We ran optB88-vdW//rev-vdW-DF2 on SiI$_3$CH$_2$CHCH$_2$(a) → SiI$_2$CH$_2$CHCH$_2$(a) + I(a) on CoSi(100)-Co/Si (remark: not checked against measurements; a pose with a barely broken bond is lower) and found that its reaction energy (each species adsorbed separately) is -1.46 eV.
When the reaction MoOCl4 → MoOCl3* + Cl* at a full inhibitor layer of ethanol (bound by EtOH → C2H5O* + ½ H2; 6.7 per nm²) on bare tungsten(110) (1.48 nm² surface unit cell) is calculated with r2SCAN+rVV10 (remark: not checked against measurements; includes a rearrangement of the surface), the reaction energy (from the separated reactants to the adsorbed products) is -2.86 eV.
When the reaction CH3N(CH2)CH2* + O* → CH3N(CH)CH2* + OH* on Mo(110) is calculated with optB88-vdW//rev-vdW-DF2 (remark: not checked against measurements), the reaction energy (each species adsorbed separately) is 0.75 eV.
We ran rev-vdW-DF2 on IrI3(ads) → IrI2(ads) + I(ads) on the Ir(111) surface (remark: this method puts whole depositions too far uphill) and found that its reaction energy (each species adsorbed separately) is -0.06 eV.
We ran r2SCAN+rVV10 on the reaction O-H* + HfCp(OMe)3 → O-Hf(OMe)3* + CpH (HfCp(OMe)3 = (cyclopentadienyl)trimethoxohafnium) on amorphous SiO$_2$ with 4.1×10¹⁴ OH/cm² (1.45 nm² surface unit cell) (remark: not checked against measurements; one patch of a glass that a learned potential made; the reference surface relaxed to a lower form; the slab has a lower form) and found that its reaction energy (from the separated reactants to the adsorbed products) is -1.71 eV, its reaction energy (from the separated reactants to the separated products) is -0.88 eV and its desorption energy of the gaseous product is 0.83 eV.
When the reaction Si-N + HF → Si-F + H-N of one molecule with one Si-N bond in Si$_2$N$_2$O in non-crystalline form (one bond selected for low E$_{TS}$, r = 1.63 Å, θ(Si–N–Si) = 126°, nearest neighbors of attacked Si: 3 N and 1 O, of leaving N: 2 Si) is calculated with PBE0-D3(BJ) on r2SCAN+rVV10 geometries (remark: the same calculation in r2SCAN+rVV10 missed its lab check on reaction energies; a learned potential made the glass; the molecule splits at another bond first; the attacked bond doesn't fully break), the reaction energy (from the free gas and the empty glass, negative if favourable) is -0.78 eV.
We ran rev-vdW-DF2 on SiHI* → SiH* + I* on the Mo/Si-terminated (110) surface of tetragonal MoSi$_2$ (remark: not checked against measurements) and found that its reaction energy (each species adsorbed separately) is -0.47 eV.
We ran rev-vdW-DF2 on dissociation of adsorbed SiHBr$_3$ into SiHBr$_2$* and Br* on Si-terminated TaSi$_2$(10-12) (remark: not checked against measurements) and found that its reaction energy (each species adsorbed separately) is -1.19 eV.
When the reaction Cl* + H* → HCl(g) (recombinative desorption) at neighbouring atoms of two dimers in one row (Ge-Cl and Ge-H) on otherwise clean Ge(001)-2×1, with one As atom as the first atom's partner in its dimer (2.56 nm² cell) is calculated with r2SCAN+rVV10 (remark: not checked against measurements), the reaction energy (to the separated products) is 2.05 eV.
When the reaction HfI4 → HfI3* + I* on amorphous MoO$_3$ with an OH density of 4.1 nm⁻², as a model of native Mo oxide (1.46 nm² surface unit cell) is calculated with HSE06-D3(BJ)//r2SCAN+rVV10 (remark: not checked against measurements; one patch of a glass that a learned potential made; the path is probably at a poor site), the reaction energy (from the separated reactants to the adsorbed products) is -1.40 eV.
We ran optB88-vdW//rev-vdW-DF2 on CNH* dissociation into NH* and C* on Ru(10-15) (remark: not checked against measurements) and found that its reaction energy (each species adsorbed separately) is 0.10 eV.
When the reaction (EtCp)* → cyclo[C(CHCH3)CHCHCHCH]* + H* on Ni/Si-terminated NiSi(111) is calculated with RPBE//rev-vdW-DF2 (remark: not checked against measurements), the reaction energy (each species adsorbed separately) is 0.12 eV.